Calculated properties

Compound; Case; Functional; Remark; Infrared band strength per cell for out-of-plane polarisation [km/mol]
SiO₂(101) (α-cristobalite, 4.9 single silanols/nm²); band of the Si-O stretch of OH bonded to Si and Zr (one mode per cell) at the reacting site after the step Zr-O-H* + HfCl4 → Zr-O-HfCl3* + HCl (earlier: ZrCl4 binds at O-H and loses Cl as HCl, then H2O replaces the grafted group's Cl with OH, releasing HCl (three times)), 1.6 nm² surface cell; r2SCAN+rVV10; "not checked against measurements; the product may have lower forms; less sure, as it couples to atoms that were held"; 10